First-principles data

monoclinic HfO2 (P21/c), Si on Hf's site next to interstitial H, charge +1, atom: Hf with 7 O at 2.02 to 2.47 Å, 3.1 Å from the defect by DFT-r2SCAN => net Bader charge on Hf in the ground state 2.66 e, change in Hf Bader charge relative to the perfect crystal 0.01 e